Calculated properties

Within DFT-r2SCAN, Ti at the Σ19 (116)[11̄0] symmetric tilt grain boundary in bcc Mo (one solute atom per 0.61 nm²) (remark: only its sign was checked against measurements) is found to have a change in ideal work of separation per segregant atom, Rice-Wang thermodynamic model, segregant at its most favourable site on either fracture surface (negative if embrittling) of -0.11 eV and a solute-induced change in work of separation, with the solute at its most stable site on either fracture surface of -0.03 J m⁻².
Within DFT-r2SCAN, In at a Σ = 13 (320)[001] symmetric tilt GB in face-centred cubic Cu (one solute atom per 0.69 nm²) (remark: only its sign was checked against measurements) is found to have a change in ideal work of separation per segregant atom, Rice-Wang thermodynamic model, segregant at its most favourable site on either fracture surface (negative if embrittling) of -0.38 eV and a solute-induced change in work of separation, with the solute at its most stable site on either fracture surface of -0.09 J m⁻².
Ag-doped Rh Σ5 (210)[001] symmetric tilt grain boundary (fcc) (one solute atom per 0.81 nm²) was studied in DFT-r2SCAN (remark: only its sign was checked against measurements; the host has moments that may be an artifact), where its change in ideal work of separation per segregant atom, Rice-Wang thermodynamic model, segregant at its most favourable site on either fracture surface (negative if embrittling) equals -0.88 eV and its solute-induced change in work of separation, with the solute at its most stable site on either fracture surface equals -0.17 J m⁻².